Simulation summary

Within r²SCAN, amorphous Ti47N33O20 with one added Be atom (geometry-optimized from the largest cavities, site average) (remark: a learned potential made the glass) is found to have a magnetic moment of Be at rest (not at a saddle point) of 0 μ_B and a nearest-neighbor distance of Be in the relaxed structure of 1.60 Å.